compound & functional & result & lab value \\
\hline
B2 LaMg & AM05 & unit-cell parameter a 3.922 Å & a = 3.97 Å (CsCl type) \\
hcp Y & PBE0 & unit-cell parameter a 3.652 Å; c lattice constant 5.881 Å & a = 3.646, c = 5.731 Å (hcp) \\